crystal & case & method & remark & net spin moment (charge state +1) [μB] & shortest distance across the vacancy, Si-Si (charge state +1) [Å] & largest Hirshfeld spin of one atom, on Si (charge state +1) [μB] \\
\hline
V_O near the a-SiO$_{2}$/a-InGaZnO$_{4}$ interface, model 2 & d = 5.7 Å from interface 2 into a-SiO$_{2}$, local coordination 2 × Si & HSE06 & one site in one model & 1 & 4.18 & 0.70 \\